Simulation summary

| Crystal | Symmetry | Case | Method | Result |
|---|---|---|---|---|
| BaMoO4 | Pnma | - | r²SCAN | minimum Mo–O interatomic distance 1.76 Å; minimum Ba–O interatomic distance 2.65 Å |
| BiAlO3 | Pcca | p-type conduction | r2SCAN + spin-orbit coupling | Seebeck coefficient α for a doping density of 1e+18/cm³ at 600 K 697 μV/K; Seebeck coefficient α for a doping density of 1e+19/cm³ at 600 K 499 μV/K; Seebeck coefficient α for a doping density of 1e+20/cm³ at 600 K 305 μV/K; Seebeck coefficient α for a doping density of 1e+21/cm³ at 600 K 131 μV/K |